First-principles data

At the rVV10 level, MoWSTe3 (P3m1) ([1-100] axis strained uniaxially by +1.2%) shows a lattice parameter a of 3.528 Å, a cell parameter along the c axis of 13.73 Å, a mass density of 7.849 g/cm3, an avg. NN distance r_NN of 2.667 Å, a smallest first-neighbour distance of tellurium of 2.750 Å and a maximum first-shell bond length around tellurium of 2.776 Å.

According to RPBE, AlCu2Ni (Cmmm) (remark: doubtful: it includes the strain energy of another functional's geometry) has a formation enthalpy of -0.16 eV per atom.

According to PW91, Ca2NH (P-3m1) (+4.5% [11-20]/[1-100] shear strain) has an E_strain of 4.783 meV atom⁻¹ and a shearing stress (τ) of 2.069 GPa.

At the SevenNet-l3i5+D3(BJ) (machine-learned potential) level, ZrHfO4 (Cmmm) (remark: without LO-TO splitting) shows a top zone-centre optical mode of 775 cm-1.